Compound  Space group  Functional  Remark  Result
IrPd2Rh  R3m  r2SCAN  -  states at the Fermi level per eV per atom of its element (Rh 4d) 1.39; states at the Fermi level per eV per atom of its element (Ir 5d) 1.14; states at the Fermi level per eV per atom of its element (Pd 4d) 0.99
AgLa2Zn7  P-4m2  r2SCAN  -  energy of formation -0.3 eV per atom
FeZr2  C2/m  r2SCAN  With all its spins parallel, the crystal lies 8.1 meV per spin above this order in r2SCAN, which is far less than in the model. So its spins don't follow the model, and none of these values can be relied on  mean spins with what they induce (Fe) 0.97 μB
Y3Ni2Ge4  C2/m  r2SCAN  -  elastic constant (C44) 59.4 GPa; elastic constant (C55) 67.2 GPa; elastic constant (C66) 57.2 GPa; elastic constant (C15) -17.4 GPa; elastic constant (C25) -17.5 GPa; elastic constant (C35) -23.0 GPa
Bi3PY4  Cmmm  r²SCAN+rVV10  -  elastic constant (C44) 29.7 GPa; elastic constant (C55) 68.8 GPa; elastic constant (C66) 29.2 GPa
BrCsN  P-3m1  r²SCAN+rVV10  -  computed least direct gap 4.29 eV
Pd2MoO6  P42/mnm  HSE06  -  sizes of the largest moments within atomic spheres (Pd) 0.52 μB
ScNiRuIn  Pmmm  r2SCAN  -  interband ε2 (0.5 eV) 48; interband ε2 (0.75 eV) 44; interband ε2 (1 eV) 40; interband ε2 (1.25 eV) 37; interband ε2 (1.5 eV) 32; interband ε2 (2 eV) 18
IK3Li2O6  C2/m  r2SCAN  -  nearest neighbours (I–O) 1.90 Å; nearest neighbours (Li–O) 1.98 Å; nearest neighbours (K–O) 2.63 Å
BaBr6Sn  C2/m  r²SCAN+rVV10 shifted to the HSE06 gap  -  refractive index at 589 nm (at 29° from c) 2.11; refractive index at 589 nm (along b) 2.13; refractive index at 589 nm (at 46° from a) 2.34
PdPuS2  P21/c  r2SCAN  -  nearest neighbours (Pd–S) 2.36 Å; nearest neighbours (Pu–S) 2.75 Å
BrPrS  P21/c  r²SCAN+rVV10 shifted to the HSE06 gap  -  refractive index at long wavelengths 2.23; electronic permittivity 4.98; refractive index at 589 nm 2.33; birefringence at long wavelengths 0.127; birefringence at 589 nm 0.157; Abbe number 17
Au2Y3Zn4  C2/m  r2SCAN  -  reflectance (450 nm) 39 %; reflectance (550 nm) 61 %; reflectance (633 nm) 65 %; reflectance (650 nm) 65 %
Ga2Pt2ScZn2  R-3m  r2SCAN  -  interband ε2 (3 eV) 12; interband ε2 (5 eV) 8.0
B3O6Y  Pca21  r2SCAN  -  mean Bader basin volume (Y) 12.9 Å³; mean Bader basin volume (B) 1.1 Å³; mean Bader basin volume (O) 11.4 Å³
orthorhombic FeO3Yb  -  r²SCAN+U shifted to the HSE06 gap  -  onset of direct absorption at 1 per μm 3.66 eV; computed onset above band gap 0.00 eV; onset of direct absorption at 10 per μm 3.72 eV; direct absorption at 589 nm 0.00 per μm; efficiency of an ideal solar cell 0.5 μm thick by direct absorption 0.7 %
MgNiIr2  C2/m  r2SCAN  -  magnetisation 0.22 T; spin polarisation at Fermi level -30 %
Ba2Ag4Zn3Sn  P-4m2  r2SCAN  -  interband ε2 (3 eV) 4.0; interband ε2 (5 eV) 4.0
Pt2SnY  P63/mmc  r2SCAN  -  states at the Fermi level per eV per atom of its element (Y 4d) 0.49; states at the Fermi level per eV per atom of its element (Pt 5d) 0.19; states at the Fermi level per eV per atom of its element (Sn 5s) 0.033; states at the Fermi level per eV per atom of its element (Sn 5p) 0.53
AgF6HgIn  P42nm  r2SCAN  -  mean Bader basin volume (Ag) 20.2 Å³; mean Bader basin volume (Hg) 19.0 Å³; mean Bader basin volume (In) 11.4 Å³; mean Bader basin volume (F) 15.6 Å³
Mg4Zn5Zr  P4/mmm  r2SCAN  -  mean Bader basin volume (Mg) 6.3 Å³; mean Bader basin volume (Zr) 17.2 Å³; mean Bader basin volume (Zn) 26.4 Å³
MgNiP  P-62m  r2SCAN  -  interband ε2 (3 eV) 9.5; interband ε2 (5 eV) 8.1
AuSiTh  P-6m2  r2SCAN  -  resistivity times mean free path along worst axis 18.5 ×10⁻¹⁶ Ω m²
NNa3O3  I4cm  r2SCAN  -  electron density of states mass 24 m_e; effective density of conduction states at 300 K 3e+21 per cm³; distance to the next conduction band 0.00 eV; hole mass 6.5 m_e; hole density of states mass 13 m_e; effective density of valence states at 300 K 1.2e+21 per cm³